Calculated properties

Crystal & Space group & Functional & Lowest optical phonon at the zone centre (negative if imaginary) [cm⁻¹] \\
\hline
TiTaRu4Al2 & R-3m, #166 & PET-OMAD-S (machine-learned potential) & 130.7 \\
Ta2WCN2 & Amm2, #38 & GGA-PBE & 146.4 \\
In2Ga3PAs4 & I-4m2, #119 & PET-OMat-S (machine-learned potential) & 48.70 \\
GaAlPSb & R3m, #160 & PET-OMat-S (machine-learned potential) & 56.06 \\
L12 Ni3Pd & - & MEAM (force field) & 170.2 \\
CoPdNi & P3m1, #156 & PET-OMat-S (machine-learned potential) & 92.65 \\
InGaNSb & R3m, #160 & MACE-MPA-0 (machine-learned potential) & 59.69 \\
AuCuSnBi & P3m1, #156 & GGA-PBE & 67.35 \\